- O vacancy in a TiN(001)/amorphous Al2O3/TiN(001) stack, in a-Al2O3, 3.5 Å from the outermost atomic plane of the electrode at interface 2, coordinated by 3 Al, 8.6×10¹³ cm⁻²: DFT-HSE06 (remark: one site in one model; unstable Bader basins) electron transfer to the electrode from the defect (QTAIM/Bader), number of electrons 0.00
- initially bare W(110), then modified (added H: 3.5 per nm²), recoil ejection of H from the surface, kick along the outward normal to the H atom, which has 3 H-W bonds to the surface and is outermost, 0.85 nm² cell at 0 K, one trajectory after a recoil of 3.352 eV: r2SCAN molecular dynamics potential energy gained by the system at time 2.18 fs 0.54 eV, potential energy gained by the system at time 4.72 fs 1.58 eV, potential energy gained by the system at time 8.14 fs 2.55 eV, potential energy gained by the system at time 12.28 fs 2.91 eV, potential energy gained by the system at time 20.51 fs 3.12 eV
- clean monoclinic HfO2(-111) slab, Si atom (in Cl3Si; bonded to 3 Cl, and to O of the surface) of reacted SiCl4 (split into Cl3Si (on Hf and O) and Cl (on Hf)), areal coverage of 0.76 per square nanometer: PBEsol ΔSCF on r2SCAN+rVV10 geometries (remark: not checked against measurements; other products may be lower) ΔBE(Si 2p3/2) vs. gas-phase SiCl4 (reference Si bonded to 4 Cl) -1.20 eV
- HfF4 (100), reaction Hf* + 4 F* + 4 CH3OH(g) → Hf vacancy + Hf(OCH3)4(g) + 4 HF(g) at a top Hf atom (originally bonded to 6 F), simulation cell with a 1.52 nm² cross-section parallel to the surface: RPBE//r2SCAN+rVV10 (remark: r2SCAN+rVV10 missed its lab check on which materials etch) overall reaction energy per removed atom 2.91 eV
- a-Si3N4 with 4.3 NH2/nm² and 4.3 NH/nm², WF6 adsorbed on a full inhibitor layer of acetylacetone (enol) (bound by Hacac + NH2* → C5H7O2* + NH3; 3.4 per nm²), cell footprint 1.16 nm²: HSE06-D3(BJ)//r2SCAN+rVV10 (remark: not checked against measurements; one patch of a glass that a learned potential made; the slab has a lower form) energy of molecular adsorption, with negative values meaning bound -0.34 eV
- a single W adatom on Re(0001): transition-state theory on RPBE with r2SCAN+rVV10's prefactor (remark: the same calculation in r2SCAN+rVV10 missed its lab check on barriers) Γ_hop per path in the easiest direction at 25 °C 1.4e+06 s⁻¹, Γ_hop per path in the easiest direction at 100 °C 2.4e+07 s⁻¹, Γ_hop per path in the easiest direction at 250 °C 6.3e+08 s⁻¹, Γ_hop per path in the easiest direction at 400 °C 3.8e+09 s⁻¹
- amorphous InGaZnO4, Zn atom (bonded to 5 O; 3.82 Å from the defect) at an O vacancy (charge +2; the missing O was bonded to 3 In and 1 Ga; nearest metals In at 2.2 Å, Ga at 2.4 Å, In at 2.4 Å, In at 2.6 Å and Ga at 3.4 Å): LAK on r2SCAN geometries (remark: such values missed their lab check; a learned potential made the glass; the sign means little, as η is near 1) ⁶⁷Zn quadrupole coupling C_Q (eQV_zz/h) -8.6 MHz
- C2H2* → 2 CH* on the Si-terminated PtSi(011) surface (b < a < c): harmonic transition-state theory on rev-vdW-DF2 (remark: this method missed its lab check on barriers; the surface itself rearranges) decadic logarithm of the forward rate coefficient in s⁻¹ at 200 °C -16.3, decadic logarithm of the forward rate coefficient in s⁻¹ at 300 °C -11.2, decadic logarithm of the forward rate coefficient in s⁻¹ at 400 °C -7.6, log10 of the site-normalized backward rate constant in s⁻¹ at unit coverages, 300 °C 5.0, log10 of the reaction probability per gas-surface collision at 300 °C -8.6